Calculated properties

r2SCAN+D3(BJ) gives a neutral Sn interstitial in HfSn2S5Se (P3m1) (36-atom cell, from the pure elements) (remark: doubtful) a formation energy E_f of 0.76 eV.
PW91 gives hexagonal LaPt5 (P6/mmm, hexagonal) a near-Fermi-level density of states (DOS, window half-width ≈ 0.4 eV) of 0.699 states/eV per atom.
Experiment gives PbSe (Fm-3m) an electron affinity of 4.2 eV. HSE06 hybrid DFT gives the (0 0 1) facet of clausthalite (PbSe) (12.5 Å thick film) an electron affinity of 3.28 eV.
MACE-MPA-0 (machine-learned potential) predicts that YCuOTe (P3m1) has an isotropic shear modulus μ (Hill approximation) of 17.87 GPa, a Young's modulus E in the Hill approximation of 48.87 GPa, a C11 of 112.7 GPa, a C12 of 67.77 GPa, a C13 of 27.84 GPa and a C33 of 93.74 GPa.
DFT (PBE) gives the (11-20) trigonal AuYS2 surface (P3m1, trigonal) (11.0 Å thick film) (remark: doubtful: the cells may differ in a second way, such as a distortion that only some of them made, so their differences needn't come from the stated change) a nearest-neighbor distance averaged over all atoms of 2.481 Å and a minimum distance between any two atoms of 2.355 Å.
HSE06@PBE gives N substituting for O (site 6 of 6) in HfZr3O8 (Pmm2) (1 in 16) a calculated maximum gap around the Fermi energy of 3.083 eV, a calculated electronic gap between occupied and empty levels of 1.530 eV, a net magnetic moment of the simulation cell (spin only) of 1 μ_B and a largest on-site spin moment of 0.228 μ_B.
DFT-LDA predicts that the (0 0 1) baddeleyite-type NbNO surface (7.7 Å thick film) has an electron affinity of 5.18 eV.
r2SCAN meta-GGA gives the (11-20) trigonal ZrTiNbN3 surface (P3m1, trigonal) (6.2 Å thick film) an E_vac − E_F of 2.94 eV.
r2SCAN meta-GGA predicts that orthorhombic ordered Sn0.5Ge0.5N (Ima2, orthorhombic) has a V/N of 13.9 A^3/atom.
As measured, ZnSe (F-43m) has an electron affinity of 4.09 eV (300 K). HSE06@PBE predicts that the (10-10) surface of wurtzite ZnSe (P63mc) (6.9 Å film) has an electron affinity of 3.49 eV.
PBE+D3(BJ) predicts that a Cl_S center in 2H-MoS2 (+1.5% biaxial strain in the (0001) plane, 1/16 doping) has a substitution energy E_sub of 1.23 eV.
PET-OMat-S (machine-learned potential) predicts that a neutral Va_Nb center in orthorhombic TiNbSi4 (Amm2, orthorhombic) (vs. pure elements, 30 atoms/cell) has a formation energy E_f of 2.38 eV.
DFT (PBE) gives the (10-10) trigonal Pd5Ni surface (P-3m1, trigonal) (4.8 Å thick film) a magnetization M of 0.31 Bohr magnetons per atom.
DFT (PBEsol) gives the (1 0 0) orthorhombic PtNi2Al3 surface (Cmmm, orthorhombic) (8.3 Å thick film) an E_vac − E_F of 4.84 eV.
Measurements on BN (cubic, F-43m) find an electron affinity of -0.3 eV. DFT (PBEsol) gives the (10-10) w-BN surface (11.1 Å thick film) an electron affinity of 2.73 eV.
MACE-MPA-0 (machine-learned potential) gives a C_N center in tetragonal Ge2SiN4 (I-42d, tetragonal) (site fraction 1/16) a substitution energy E_sub of 2.23 eV.